Calculated properties

Within HISS, a SrRuPF(100) slab in P4/nmm (10.0 Å slab) is found to have a WF of 3.5 eV.

a Ni₆AuZn₅(001) slab in P2/m (6.2 Å slab) was studied in BEEF-vdW (remark: doubtful: the cell's symmetry or starting geometry may have kept it from a lower structure), where its WF equals 5.0 eV.

a Hf₂ZrIrAu₂Al₃(010) slab in Amm2 (11.6 Å slab) was studied in TM, where its WF equals 3.7 eV.

The (101) surface of Ca5Ag in P4/mmm (11.0 Å film) was studied in GAM, where its WF equals 2.7 eV.